1. BaSc2Te4 [Pnma], interstitial Ba, in the growth that favours it most: r²SCAN+rVV10 with HSE06 band edges (remark: further charges may be stable) formation energy for EF in the middle of the band gap 3.33 eV
2. CuHg₂GaS₄ [I4̄], Li on the Hg site, 2c site (0, 0.5, 0.25), most favorable growth conditions for this defect: r²SCAN with HSE06 band edges formation energy for EF in the middle of the band gap 0.25 eV
3. Sr3TeS2 [Immm], Cl on S's site, in the growth that favours it most: r²SCAN+rVV10 with HSE06 band edges formation energy for EF in the middle of the band gap -1.17 eV
4. GaAlP₂ [P4̄m2], P-on-Al antisite, in the growth limit that most favours this defect: r²SCAN with HSE06 band edges formation energy for EF in the middle of the band gap 1.69 eV